Calculated properties

With CCSD(T)//ωB97X-D3(BJ), we obtain for the oxidative addition reaction RhCl(PF₃) + NH₃ → RhH(NH₂)Cl(PF₃) in the gas phase (remark: the same calculation in ωB97M-V missed its lab check on activation energies; its basis overbinds saddles with such heavy atoms, so the barrier is probably too low) an activation enthalpy at 298 K (from separated reactants, triplet path) of 90.8 kJ/mol. With ωB97M-V//PBE0-D3(BJ), we obtain for the gas-phase reaction SnH3(hmds) → SnH2 + SiMe3(NHSiMe3) (hmds: bis(trimethylsilyl)amido) (remark: not checked against measurements) an activation enthalpy at 298 K (one step) of 203.4 kJ/mol, a Gibbs energy of activation at 298 K and 1 bar (one step) of 204 kJ/mol, a Gibbs energy of activation at 500 K and 1 bar (one step) of 205 kJ/mol and a Gibbs energy of activation at 700 K and 1 bar (one step) of 206 kJ/mol. Calculations on the vapor-phase conversion of IrH(CO)₄ and Al(CH₃)₃ into Ir(CH₃)(CO)₄ and AlH(CH₃)₂ by exchange of ligands with r2SCAN-D4//ωB97X-D3(BJ) (remark: not checked against measurements) yield an activation enthalpy at 298 K (from separated reactants, singlet path) of 171.1 kJ/mol. Calculations on the gas-phase reaction Pt(iPr-amd)2 + H2O → Pt(OH)(iPr-amd) + HiPr-amd (iPr-amd: N,N'-diisopropylacetamidinato) with r2SCAN-D4//PBE0-D3(BJ) (remark: not checked against measurements; the saddle lies below the separated products; the barrier from the reactants' complex may be much higher) yield an activation enthalpy at 298 K (one step, from separated reactants) of 55.2 kJ/mol. With ωB97M(2)//PBE0-D3(BJ), we obtain for the gas-phase reaction Zn(NiPr2)2 → ZnH(NiPr2) + iPrN=CMe2 (remark: not checked against measurements) an activation enthalpy at 298 K (one step) of 171.4 kJ/mol. With r2SCAN-D4//ωB97X-D3(BJ), we obtain for the oxidative-addition channel of the gas-phase Ir(acac)(CO)₂ + HI reaction leading to IrH(acac)I(CO)₂ (acac: acetylacetonate) (remark: the same calculation in ωB97M-V missed its lab check on activation energies) an activation enthalpy at 298 K (from separated reactants, singlet path) of 4.9 kJ/mol. Calculations on the gas-phase reaction In(OtBu)3 + H2S → In(OtBu)2(SH) + tBuOH with r2SCAN-D4//PBE0-D3(BJ) (remark: not checked against measurements; the saddle lies below the separated products; the reactants first form a complex; the barrier from the reactants' complex may be much higher) yield an activation enthalpy at 298 K (one step, from separated reactants) of -53.8 kJ/mol. Calculations on the gas-phase ligand exchange VOCl3 + Zn(C2H5)2 → VO(C2H5)Cl2 + Zn(C2H5)Cl with PBE0-D3(BJ)//ωB97X-D3(BJ) (remark: not checked against measurements) yield an activation enthalpy at 298 K (from separated reactants, singlet path) of 9.0 kJ/mol. Calculations on the gas-phase reaction Nb(NtBu)(NEt2)3 + SiH4 → Nb(NtBu)H(NEt2)2 + SiH3(NEt2) with r2SCAN-D4//ωB97M-V (remark: not checked against measurements; the saddle lies below the separated products; a lower saddle may have been missed) yield an activation enthalpy at 298 K (one step, from separated reactants) of 47.6 kJ/mol. Calculations on the gas-phase reaction InCl2(NiPr2) → InHCl2 + iPrN=CMe2 with PBE0-D3(BJ) (remark: not checked against measurements) yield an activation enthalpy at 298 K (one step) of 133.8 kJ/mol and an activation entropy at 298 K and 1 bar (one step) of -14 J/(mol K). With CCSD(T)//PBE0-D3(BJ), we obtain for the gas-phase reaction PH3 + HF → PH2F + H2 (remark: not checked against measurements; the barrier from the reactants' complex may be much higher) an activation enthalpy at 298 K (one step, from separated reactants) of 273.6 kJ/mol. With ωB97M-V//ωB97X-D3(BJ), we obtain for the gas-phase abstraction WH2Cp2 + NH2 → WHCp2 + NH3 (remark: this method missed its lab check on activation energies; strong spin-orbit coupling is left out) an activation enthalpy at 298 K (from separated reactants, doublet path) of -6.4 kJ/mol. With ωB97M-V//PBE0-D3(BJ), we obtain for the gas-phase reaction Ti(OMe)4 + SiH4 → TiH(OMe)3 + SiH3(OMe) (remark: not checked against measurements; the saddle lies below the separated products; a lower saddle may have been missed) an activation enthalpy at 298 K (one step, from separated reactants) of 48.6 kJ/mol, a Gibbs energy of activation at 298 K and 1 bar (one step, from separated reactants) of 98 kJ/mol, a Gibbs energy of activation at 500 K and 1 bar (one step, from separated reactants) of 131 kJ/mol and a Gibbs energy of activation at 700 K and 1 bar (one step, from separated reactants) of 163 kJ/mol. With r2SCAN-D4//ωB97X-D3(BJ), we obtain for the gas-phase reaction Al(CH3CH(CH3)O)(CH3)2 + cyclo[OSiH2OSiH2OSiH2OSiH2] → Al(OSiH2OSiH2OSiH2OSiH2CH3)(CH3CH(CH3)O)(CH3) (second reactant: a molecular model of a siloxane ring of four Si; surface modeled: silica) (remark: not checked against measurements) an activation enthalpy at 298 K (from separated reactants, singlet path) of 14.2 kJ/mol. Calculations on the gas-phase reaction Zr(NEt2)(OMe)3 → ZrH(OMe)3 + EtN=CHMe with PBE0-D3(BJ) (remark: not checked against measurements; the saddle lies below the separated products) yield an activation enthalpy at 298 K (one step) of 158.3 kJ/mol and an activation entropy at 298 K and 1 bar (one step) of -21 J/(mol K). Calculations on the gas-phase reaction AuMe3(PMe3) + H2O → AuMe2(OH)(PMe3) + CH4 with PBE0-D3(BJ) (remark: not checked against measurements; the barrier from the reactants' complex may be much higher) yield an activation enthalpy at 298 K (one step, from separated reactants) of 128.8 kJ/mol and an activation entropy at 298 K and 1 bar (one step, from separated reactants) of -143 J/(mol K). With CCSD(T)//PBE0-D3(BJ), we obtain for the gas-phase reaction SnH3(iPr) → SnH2 + C3H8 (remark: not checked against measurements) an activation enthalpy at 298 K (one step) of 203.8 kJ/mol. Calculations on the gas-phase reaction SbH2(NiPr2) → SbH2(NHiPr) + propene with CCSD(T)//PBE0-D3(BJ) (remark: not checked against measurements) yield an activation enthalpy at 298 K (one step) of 259.2 kJ/mol. Calculations on the gas-phase reaction SiH(NMe2)3 + HF → SiF(NMe2)3 + H2 with ωB97M-V//PBE0-D3(BJ) (remark: not checked against measurements; the barrier from the reactants' complex may be much higher) yield an activation enthalpy at 298 K (one step, from separated reactants) of 102.5 kJ/mol, a Gibbs energy of activation at 298 K and 1 bar (one step, from separated reactants) of 148 kJ/mol, a Gibbs energy of activation at 500 K and 1 bar (one step, from separated reactants) of 178 kJ/mol and a Gibbs energy of activation at 700 K and 1 bar (one step, from separated reactants) of 207 kJ/mol. Calculations on the gas-phase abstraction Si(CH3)3(N(CH3)2) + H → Si(CH2)(CH3)2(N(CH3)2) + H2 with PBE0-D3(BJ)//ωB97X-D3(BJ) (remark: the same calculation in ωB97M-V missed its lab check on activation energies) yield an activation enthalpy at 298 K (from separated reactants, doublet path) of 22.0 kJ/mol. With rev-vdW-DF2//PBE0-D3(BJ), we obtain for the gas-phase reaction Si(CH3)3(OC(CH3)(CHC(CH3)(O))) → Si(CH3)3(OH) + CH3C(O)CHCCH2 (remark: the same calculation in ωB97M-V missed its lab check on main-group barriers) an activation enthalpy at 298 K (one step) of 277.4 kJ/mol. With r2SCAN-D4//PBE0-D3(BJ), we obtain for the gas-phase reaction Ti(NEt2)4 → TiH(NEt2)3 + EtN=CHMe (remark: not checked against measurements) an activation enthalpy at 298 K (one step) of 181.2 kJ/mol. With ωB97M-V//PBE0-D3(BJ), we obtain for the gas-phase reaction cyclo[C(CH2CH3)(SiI3)CHCHCHCH] → cyclo[C(CHCH3)CHCHCHCH] + SiHI3 (remark: this method missed its lab check on main-group barriers) an activation enthalpy at 298 K (one step) of 297.6 kJ/mol. Calculations on the gas-phase reaction Ru(C2H5)Cp(CO) + B(OH)(OSiH3)2 → RuH(OB(OSiH3)2)(C2H5)Cp(CO) (second reactant: a molecular model of boron's hydroxyl; surface modeled: silica) with PBE0-D3(BJ)//ωB97X-D3(BJ) (remark: not checked against measurements) yield an activation enthalpy at 298 K (from separated reactants, singlet path) of 81.0 kJ/mol. With ωB97M(2)//PBE0-D3(BJ), we obtain for the gas-phase reaction GaH2(OiPr) → GaH + iPrOH (remark: not checked against measurements) an activation enthalpy at 298 K (one step) of 239.4 kJ/mol. Calculations on the gas-phase reaction C6H5NH2 + Si(OH)(OSiH3)3 → H2O + Si(OSiH3)3(NHC6H5) (second reactant: a molecular model of a lone silanol; surface modeled: silica) with r2SCAN-D4//ωB97X-D3(BJ) (remark: not checked against measurements) yield an activation enthalpy at 298 K (from separated reactants, singlet path) of 105.4 kJ/mol. With ωB97M(2)//PBE0-D3(BJ), we obtain for the gas-phase reaction Co(MeCp)(C2H4)2 + NH3 → Co(NH2)(C2H4)2 + MeCpH (remark: not checked against measurements; far from the other functionals; the products need a change of spin; the barrier from the reactants' complex may be much higher) an activation enthalpy at 298 K (one step, from separated reactants) of 370.2 kJ/mol. Calculations on the gas-phase reaction YCp3 + HF → YCp2F + CpH with PBE0-D3(BJ) (remark: not checked against measurements; the reactants first form a complex; the barrier from the reactants' complex may be much higher) yield an activation enthalpy at 298 K (one step, from separated reactants) of -33.3 kJ/mol and an activation entropy at 298 K and 1 bar (one step, from separated reactants) of -125 J/(mol K). Calculations on the oxidative addition reaction RhCl(PF₃)₂ + N₂H₄ → Rh(NH₂)₂Cl(PF₃)₂ in the gas phase with ωB97M-V//ωB97X-D3(BJ) (remark: this method missed its lab check on activation energies; a structure keeps a stray imaginary mode) yield an activation enthalpy at 298 K (from separated reactants, triplet path) of 149.5 kJ/mol. Calculations on the gas-phase reaction TeH(NHMe) → Te + MeNH2 with ωB97M-V//PBE0-D3(BJ) (remark: not checked against measurements; the products need a change of spin) yield an activation enthalpy at 298 K (one step) of 150.1 kJ/mol, a Gibbs energy of activation at 298 K and 1 bar (one step) of 151 kJ/mol, a Gibbs energy of activation at 500 K and 1 bar (one step) of 152 kJ/mol and a Gibbs energy of activation at 700 K and 1 bar (one step) of 153 kJ/mol. With CCSD(T)//PBE0-D3(BJ), we obtain for the gas-phase reaction LaH3 + NH3 → LaH2(NH2) + H2 (remark: not checked against measurements; the reactants first form a complex; the barrier from the reactants' complex may be much higher) an activation enthalpy at 298 K (one step, from separated reactants) of -59.7 kJ/mol. With r2SCAN-D4//ωB97X-D3(BJ) (ωB97X-V for some structures), we obtain for the gas-phase reaction MoOF4 + SiH3OH → Mo(OSiH3)(OH)F4 (second reactant: a molecular model of a lone silanol, in its smallest model; surface modeled: silica) (remark: not checked against measurements) an activation enthalpy at 298 K (from separated reactants, singlet path) of 61.6 kJ/mol.